Computed values

We ran PBEsol+D3 on a two-dimensional crystal of ZnO and found that its highest zone-center phonon frequency of the computed cell is 576.8 cm^-1.
When LiGaS2 [Amm2] is calculated with r²SCAN, the highest zone-center phonon frequency of the computed cell is 408.8 cm^-1.